Simulation summary

| Crystal | Space group | System | Theory | Remark | Surface energy [J m-2] |
|---|---|---|---|---|---|
| Sr2TiSnO6 | I4/m | (100) surface, 5.7 Å film | DFT (PBEsol) | doubtful: it includes the strain energy of another functional's geometry | 0.95 |